Calculated properties

thermal ALD of RuAl on Al-terminated RuAl(100) from Ru(acac)2(CO)2, then Al(N(CH3)2)3, then H2 (doses: 10 Pa for 2 s then 100 Pa for 10 s then 100 Pa for 10 s, with 5 s purges, acac: acetylacetonate) was studied in a mean-field microkinetic model on r²SCAN+rVV10//rev-vdW-DF2 (worse than guessing on published processes) (remark: this model missed its lab check; the precursor already loosens a ligand as it lands; the model has no sink for the precursor's carbon, so any that stays limits growth; saturation is unsure, as dense layers rebuild the surface; no growth of RuAl, with solid Al2O3 favoured; that may be false, as this functional puts deposition too far uphill; the co-reactant alone keeps depositing its own metal), where its net Al growth per cycle (300 °C) equals 0.00 atoms/nm², its net Ru growth per cycle (300 °C) equals 0.00 atoms/nm² and its net Al growth per cycle (400 °C) equals 0.044 atoms/nm².
Within optB88-vdW//rev-vdW-DF2, SiHI2 on silicon-terminated tetragonal WSi2(112) with a pre-existing CH3 coverage of 4.8 per nm² (surface cell area 1.24 nm²) (remark: the same calculation in rev-vdW-DF2 missed its lab check on clean surfaces; the surface itself rearranges; the layer rearranges into a higher form than its reference, and a lower one may exist; an adsorbed state may be short-lived) is found to have a change in adsorption energy from the clean surface (positive if weaker) of 1.13 eV.
Within optB88-vdW on rev-vdW-DF2 geometries, an ordered monolayer of the carboxylic acid C11H5F17O2 (R-COOH → RCOO* + ½ H2, R = 1H,1H,2H,2H-perfluorodecyl) on bare CoSi2(111), ending in a Si-Co-Si trilayer (surface density 3.28 molecules per nm², 2 in each cell) (remark: not checked against measurements) is found to have a reaction energy per molecule (from the uncoated surface and the gas, negative if favourable) of -2.16 eV.
Within LAK on r²SCAN geometries, a Zn atom (bonded to 4 O; 2.70 Å from the defect) at interstitial H (charge -1; as H on metal; nearest metals Zn at 1.6 Å, Zn at 1.6 Å, Zn at 2.6 Å, Zn at 2.7 Å and Zn at 2.9 Å) in a-In-Zn-O (cation ratio In:Zn = 1:5) (remark: such values missed their lab check; a learned potential made the glass; the structure isn't a minimum in HSE06; usually not the lowest form at this charge; includes a lasting rearrangement of the glass) is found to have a quadrupole coupling C_Q of ⁶⁷Zn of 10.8 MHz.
Within optB88-vdW//rev-vdW-DF2, H loss from Si3H8* to give SiH3SiH2SiH2* and H* on the Si-terminated (111) facet of NiSi2 already carrying 15.6 Ni adatoms per nm² (surface cell area 1.15 nm²) (remark: the same calculation in rev-vdW-DF2 missed its lab check on clean surfaces' barriers; it binds differently on the clean surface) is found to have an energy of the transition state less that on the clean surface, both relative to the gas of -2.80 eV.
an extra Ag atom in organosilicate glass (SiCOH) with one methyl group to each Si (ground-state site in each structural model, averaged over models) was studied in DD-PBE0 on r²SCAN geometries (remark: not checked against measurements; the glass is a bond-switching model), where its transition level above valence band (+1/0) equals 5.71 eV and its transition level above valence band (0/-1) equals 6.88 eV.
The etch step *Al + *NH + HF(g) + NH3(g) → *Al-F + *NH-H + NH3(g) (HF splitting its H-F bond over Al and NH, with NH3 as the proton's relay) on AlN(10-10) with each surface Al terminated by one F and each surface N by one H (0.93 nm² surface cell) was studied in r²SCAN+rVV10, where its highest occupied level of the slab (before the step, relative to vacuum) equals -8.55 eV and its lowest unoccupied level of the slab (before the step, relative to vacuum) equals -3.28 eV.
The band of the twist of NH2 bonded to two Hf (mixed with the wag of NH2 bonded to two Hf; 3 modes per cell) at the reacting site before the step N-H* + HfCl4 → N-HfCl3* + HCl on aminated monoclinic HfO2(001) bearing 3.8 μ-NH2 and 3.8 μ-OH per nm² (cell area 1.1 nm²) was studied in r²SCAN+rVV10, where its share of the named motion in the band equals 61 %.